crystal & space group & method & average volume per atom [Å³ per atom] \\
\hline
Ga18O19(AsO4)5(NO3) & P1 & HSEsol & 11.0 \\